- ordered CdSe₀.₅S₀.₅ (P4̄m2, No. 115): DFT-PBE G_Hill 14.91 GPa, isotropic Young's modulus in the Voigt–Reuss–Hill (VRH) scheme 40.69 GPa, alloy formation enthalpy from the F4̄3m parent compounds CdSe and CdS 5.750 meV per atom, polycrystalline Poisson's ratio ν (Hill average) 0.365, longitudinal sound speed in the polycrystalline material 3.751 km s⁻¹, shear sound speed (polycrystalline) 1.731 km s⁻¹
- Li2AgCd (F-43m): PET-OMAD-S (machine-learned potential) G_Hill 11.96 GPa, isotropic Young's modulus in the Voigt–Reuss–Hill (VRH) scheme 33.12 GPa, C11 77.35 GPa, C12 19.40 GPa, C13 46.04 GPa, C33 50.87 GPa
- ordered Ga₀.₅Al₀.₅As₀.₅Sb₀.₅ (Pm, No. 6): SevenNet-l3i5 (machine-learned potential) G_Hill 23.59 GPa, isotropic Young's modulus in the Voigt–Reuss–Hill (VRH) scheme 61.54 GPa, polycrystalline Poisson's ratio ν (Hill average) 0.304, calculated Vickers hardness (empirical relation) 3.563 GPa
- Ge4TeS3 (Pm-3m): DFT-PBE G_Hill 44.47 GPa, isotropic Young's modulus in the Voigt–Reuss–Hill (VRH) scheme 106.5 GPa, maximum zone-centre vibrational frequency of the computational cell 148.7 cm^-1, polycrystalline Poisson's ratio ν (Hill average) 0.197, longitudinal sound speed in the polycrystalline material 4.949 km s⁻¹, shear sound speed (polycrystalline) 3.039 km s⁻¹
- ordered AlAs₀.₅Sb₀.₅ (Cm, No. 8): PET-MAD-S 1.6+D3(BJ) (machine-learned potential) G_Hill 32.06 GPa, isotropic Young's modulus in the Voigt–Reuss–Hill (VRH) scheme 81.53 GPa
- Y4Pt4SnGe3 (P-43m): MACE-MPA-0 (machine-learned potential) (remark: doubtful: the cell is unstable against strain in DFT) G_Hill 17.52 GPa, isotropic Young's modulus in the Voigt–Reuss–Hill (VRH) scheme 47.89 GPa, polycrystalline Poisson's ratio ν (Hill average) 0.367, longitudinal sound speed in the polycrystalline material 3.067 km s⁻¹, shear sound speed (polycrystalline) 1.407 km s⁻¹, Debye temperature Θ_D from the average sound velocity 165.9 K
- MgZnCd4O6 (P3m1): MACE-MPA-0 (machine-learned potential) G_Hill 23.48 GPa, isotropic Young's modulus in the Voigt–Reuss–Hill (VRH) scheme 65.12 GPa, C11 122.2 GPa, C12 73.42 GPa, C13 80.34 GPa, C33 162.1 GPa
- Bi₂Sb₄Se₃Te₆ (C2/m, No. 12): PET-OMat-S+D3(BJ) (machine-learned potential) G_Hill 15.82 GPa, isotropic Young's modulus in the Voigt–Reuss–Hill (VRH) scheme 40.03 GPa, polycrystalline Poisson's ratio ν (Hill average) 0.265
- ordered Mg₂Sn₀.₅Si₀.₅O₄ (F4̄3m, No. 216): DFT-PBE G_Hill 75.99 GPa, isotropic Young's modulus in the Voigt–Reuss–Hill (VRH) scheme 193.6 GPa, maximum zone-centre vibrational frequency of the computational cell 746.7 cm^-1, polycrystalline Poisson's ratio ν (Hill average) 0.274, longitudinal sound speed in the polycrystalline material 7.767 km s⁻¹, shear sound speed (polycrystalline) 4.334 km s⁻¹
- Ba₄S₃O (Pm3̄m, No. 221): MACE-MPA-0 (machine-learned potential) G_Hill 25.86 GPa, isotropic Young's modulus in the Voigt–Reuss–Hill (VRH) scheme 64.84 GPa, maximum zone-centre vibrational frequency of the computational cell 183.1 cm^-1, polycrystalline Poisson's ratio ν (Hill average) 0.254, longitudinal sound speed in the polycrystalline material 4.216 km s⁻¹, shear sound speed (polycrystalline) 2.422 km s⁻¹
- Sn2SiGe3N8 (Pm): PET-MAD-S 1.6 (machine-learned potential) G_Hill 62.33 GPa, isotropic Young's modulus in the Voigt–Reuss–Hill (VRH) scheme 161.1 GPa, maximum zone-centre vibrational frequency of the computational cell 930.6 cm^-1, alloy formation enthalpy from the Pm parent compounds SnGe₂N₄ and SnSi₂N₄ 12.61 meV per atom, polycrystalline Poisson's ratio ν (Hill average) 0.292, calculated Vickers hardness (empirical relation) 9.411 GPa
- RuCo₆ (C2/m, No. 12): PET-OMat-S (machine-learned potential) G_Hill 93.20 GPa, isotropic Young's modulus in the Voigt–Reuss–Hill (VRH) scheme 233.0 GPa
- In₆Sb₃PAs₂ (P3m1, No. 156): PET-OMAD-S+D3(BJ) (machine-learned potential) G_Hill 21.44 GPa, isotropic Young's modulus in the Voigt–Reuss–Hill (VRH) scheme 56.68 GPa, C11 85.29 GPa, C12 36.59 GPa, C13 34.78 GPa, C33 93.85 GPa
- Zr3TaC4 (Pm-3m): PET-OMAD-S (machine-learned potential) G_Hill 159.4 GPa, isotropic Young's modulus in the Voigt–Reuss–Hill (VRH) scheme 390.2 GPa, alloy formation enthalpy from the Fm3̄m parent compounds ZrC and TaC -37.04 meV per atom, polycrystalline Poisson's ratio ν (Hill average) 0.224, longitudinal sound speed in the polycrystalline material 7.230 km s⁻¹, shear sound speed (polycrystalline) 4.312 km s⁻¹
- ordered Ga₀.₆Al₀.₄P₀.₄As₀.₆ (Imm2, No. 44): DFT-PBE G_Hill 43.86 GPa, isotropic Young's modulus in the Voigt–Reuss–Hill (VRH) scheme 108.7 GPa, polycrystalline Poisson's ratio ν (Hill average) 0.238, calculated Vickers hardness (empirical relation) 6.623 GPa
- ordered Al₀.₅Ga₀.₅Sb₀.₂₅As₀.₇₅ (Cmm2, No. 35): PET-OMat-S (machine-learned potential) G_Hill 36.31 GPa, isotropic Young's modulus in the Voigt–Reuss–Hill (VRH) scheme 89.96 GPa, maximum zone-centre vibrational frequency of the computational cell 346.2 cm^-1, alloy formation enthalpy from the P4̄3m parent compounds Al₄SbAs₃ and Ga₄SbAs₃ 0.657 meV per atom, polycrystalline Poisson's ratio ν (Hill average) 0.239, calculated Vickers hardness (empirical relation) 5.483 GPa
- In₂GaSb₃ (P3m1, No. 156): PET-OMAD-S (machine-learned potential) G_Hill 21.93 GPa, isotropic Young's modulus in the Voigt–Reuss–Hill (VRH) scheme 56.29 GPa, C11 75.46 GPa, C12 27.80 GPa, C13 24.92 GPa, C33 83.85 GPa
- ordered SnTe₀.₇₅S₀.₂₅ (Pm3̄m, No. 221): PET-OMat-S (machine-learned potential) G_Hill 20.47 GPa, isotropic Young's modulus in the Voigt–Reuss–Hill (VRH) scheme 51.82 GPa, maximum zone-centre vibrational frequency of the computational cell 79.61 cm^-1, polycrystalline Poisson's ratio ν (Hill average) 0.266, longitudinal sound speed in the polycrystalline material 3.285 km s⁻¹, shear sound speed (polycrystalline) 1.855 km s⁻¹
- Al4AsP3 (P-43m): GFN1-xTB (tight binding) G_Hill 35.29 GPa, isotropic Young's modulus in the Voigt–Reuss–Hill (VRH) scheme 90.63 GPa, maximum zone-centre vibrational frequency of the computational cell 380.5 cm^-1, alloy formation enthalpy from the F4̄3m parent compounds AlP and AlAs -21.69 meV per atom, polycrystalline Poisson's ratio ν (Hill average) 0.284, calculated Vickers hardness (empirical relation) 5.329 GPa
- ordered Sn₀.₅Ge₀.₂₅Si₀.₂₅O₂ (P1̄, No. 2): rigid-ion Morse (force field) G_Hill 131.7 GPa, isotropic Young's modulus in the Voigt–Reuss–Hill (VRH) scheme 335.3 GPa, maximum zone-centre vibrational frequency of the computational cell 929.1 cm^-1, alloy formation enthalpy from the C2/m parent compounds Ge₃SiO₈ and Sn₃SiO₈ 8.483 meV per atom
- FeCoPtNi (Pmmm, No. 47): PET-OMat-S (machine-learned potential) G_Hill 96.52 GPa, isotropic Young's modulus in the Voigt–Reuss–Hill (VRH) scheme 245.3 GPa
- MnFe₆ (C2/m, No. 12): PET-OMat-S (machine-learned potential) G_Hill 81.66 GPa, isotropic Young's modulus in the Voigt–Reuss–Hill (VRH) scheme 207.5 GPa, polycrystalline Poisson's ratio ν (Hill average) 0.270, longitudinal sound speed in the polycrystalline material 5.631 km s⁻¹, shear sound speed (polycrystalline) 3.159 km s⁻¹, Debye temperature Θ_D from the average sound velocity 466.3 K
- Co6Pd (C2/m): MEAM (force field) G_Hill 102.9 GPa, isotropic Young's modulus in the Voigt–Reuss–Hill (VRH) scheme 269.5 GPa, polycrystalline Poisson's ratio ν (Hill average) 0.309, longitudinal sound speed in the polycrystalline material 6.335 km s⁻¹, shear sound speed (polycrystalline) 3.331 km s⁻¹, Debye temperature Θ_D from the average sound velocity 487.6 K
- ordered NiGe₀.₅Si₀.₅ (P2₁, No. 4): PET-OMat-S (machine-learned potential) G_Hill 32.69 GPa, isotropic Young's modulus in the Voigt–Reuss–Hill (VRH) scheme 91.20 GPa, polycrystalline Poisson's ratio ν (Hill average) 0.395, longitudinal sound speed in the polycrystalline material 5.062 km s⁻¹, shear sound speed (polycrystalline) 2.110 km s⁻¹, Debye temperature Θ_D from the average sound velocity 307.6 K